Simulation summary

With DFT-PBEsol, we obtain for a (1 0 1) slab of C4RuSc3 in Immm, orthorhombic a surface energy of 2.18 J/m2.
Calculations on an interstitial hydrogen atom (H_i) in Al2P4SnZn in I-4, tetragonal with DFT-r2SCAN (remark: may include the filling of a band) yield a binding energy of one added H atom of -1.66 eV.
With DFT-r2SCAN, we obtain for DyGeLa in I4/mmm, tetragonal (remark: 4f moments left out) a largest atomic moment of 0.24 μB, a magnetisation of 0.11 T, a size of the spin polarisation at Fermi level of 33 % and a lead of parallel spins over the best other order of 13 meV per magnetic atom.
Calculations on a (1 3 1) slab of Ba2Te6Y3 in C2/m, monoclinic with r2SCAN+rVV10 yield a work function of 2.96 eV.
With DD-RSH-CAM with spin-orbit coupling, we obtain for Sn3O4F4 in Pbcn a computed excess of the least direct gap over the band gap by DD-RSH-CAM of 0.00 eV.
Calculations on O6Rh3Sr in C2/m, monoclinic with DFT-r2SCAN yield an elongation of the equilibrium shape of 1, a flatness of the equilibrium shape of 1.43, a share of the equilibrium shape on its main form of face of 39 %, a mean surface energy of the equilibrium shape of 1.13 J/m², a formation energy of a 5 nm particle of -1.282 eV per atom and a sphericity of the equilibrium shape of 0.88.
Calculations on BiHf15IrO48Ti7 in Cmm2, orthorhombic with r2SCANh yield a computed band gap of 1.58 eV.
Calculations on Th4Ge3Bi in Cmcm with r2SCAN+rVV10 yield a volume of 27.6 Å³/atom.
With DFT-r2SCAN, we obtain for Ga2O2Sc in R-3m, rhombohedral a formation energy of -2.09 eV/atom.
Calculations on Nb2O5 in C2/m, monoclinic with DFT-r2SCAN yield a formation energy of -2.85 eV/atom. In the lab, Nb2O5 (phase not stated) shows a formation enthalpy of -1910 kJ/mol (298 K).
With DFT-r2SCAN, we obtain for Ir3O14TaY4 in R-3m, rhombohedral a formation energy of -2.63 eV/atom.
Calculations on F4Ge11Se20 in P-4, tetragonal with G₀W₀@r2SCAN yield a computed excess of the least direct gap over the band gap by G0W0, before the exciton of 0.00 eV.
With DFT-r2SCAN, we obtain for Ge23N32W in R-3m, rhombohedral a bulk modulus of 245 GPa.
With DFT-r2SCAN, we obtain for InLiN in P6_3/mmc, hexagonal a mean surface energy of the equilibrium shape of 0.85 J/m², a share of the equilibrium shape on its main form of face of 48 %, a flatness of the equilibrium shape of 1.65, an elongation of the equilibrium shape of 1, a sphericity of the equilibrium shape of 0.83 and a formation energy of a 5 nm particle of -0.256 eV per atom.
Calculations on Ba6Ti4O13(O2) in P4/nmm with r2SCAN+rVV10 yield a formation energy of -3.28 eV/atom.
With DFT-r2SCAN, we obtain for CuErO6Y2 in P-1, triclinic a volume of 12.8 Å³/atom.